Simulation summary

We ran DFT-PBEsol on a neutral missing Fr atom (v_Fr) in orthorhombic FrNa2P [Pmmn, No. 59] (32-atom cell, from the pure elements) and found that its defect formation enthalpy ΔH_f is 1.48 eV.
We ran DFT-r2SCAN on a neutral Ti-on-Mg antisite in MgTiCu4 [P4/mmm] (24-atom cell) (remark: doubtful) and found that its cell spin magnetic moment is 2.546 μB.
We ran DFT-HSE06 on Ta substituting for Al in Ti2AlN [P63/mmc] (1 in 8) and found that its DOS within ~0.4 eV of E_F is 0.358 states/eV per atom.
When P on the O site (P_O) (site 1 of 3) in a sheet of arsenic dioxide (1 in 16) is calculated with DFT-r2SCAN (remark: doubtful), the ionization potential (IP) is 7.66 eV.
We ran DFT-r2SCAN on tetragonal Fr2VOF5(100) [I4mm, No. 107] (6.3 Å film) and found that its surface energy is 0.14 J m⁻².
When orthorhombic MgY3Pd2CuAl2(110) [Amm2, No. 38] (7.5 Å film) is calculated with DFT-r2SCAN, the surface energy is 1.43 J m⁻².
When a neutral missing Al atom (v_Al) (site 3 of 3) in tetragonal Ba2MgGa3Al4 [P-4m2, No. 115] (30-atom cell, from the pure elements) is calculated with PET-OMat-S (machine-learned potential), the defect formation enthalpy ΔH_f is 0.38 eV.
When Ni on the Co site (Ni_Co) in hexagonal Fe2Co [P-6m2, No. 187] (25% Ni) is calculated with DFT-PBEsol (remark: doubtful: the cells may be in different spin or electronic states, so their differences needn't come from the stated change), the cell parameter a is 2.434 angstrom, the unit-cell edge length c is 11.72 angstrom, the doped-site bond distance d_avg, averaged over the 12 nearest neighbours is 2.451 angstrom and the relative change in mean atomic volume is 1.936 %.